{"formula": "gallium tantalum selenide (GaTaSe4)", "sg": "No. 10", "xc": "PBE+D3(BJ)", "enthalpy of formation [eV atom⁻¹]": -0.5}
{"formula": "PbAl2ZrO6", "sg": "R32", "xc": "TPSS", "enthalpy of formation [eV atom⁻¹]": -2.7}
{"formula": "W2S3Se", "sg": "P3m1", "xc": "PBE+D3(BJ)", "enthalpy of formation [eV atom⁻¹]": -0.8}
{"formula": "ordered CdSe0.5Te0.5", "sg": "No. 156", "xc": "PBEsol+D3", "remark": "doubtful: it includes the strain energy of another functional's geometry", "enthalpy of formation [eV atom⁻¹]": -0.4}
{"formula": "niobium palladium germanide (NbPdGe)", "sg": "No. 129", "xc": "PET-MAD-S 1.6 (machine-learned potential)", "enthalpy of formation [eV atom⁻¹]": -0.3}
{"formula": "BaHgF2Cl2", "sg": "No. 166", "xc": "DFT-PBEsol", "enthalpy of formation [eV atom⁻¹]": -1.9}
{"formula": "ordered PtGe0.125Si0.875", "sg": "No. 6", "xc": "DFT-PBEsol", "enthalpy of formation [eV atom⁻¹]": -0.7}
{"formula": "SnCd3Se2Te2", "sg": "C2/m", "xc": "DFT-PBEsol", "enthalpy of formation [eV atom⁻¹]": -0.4}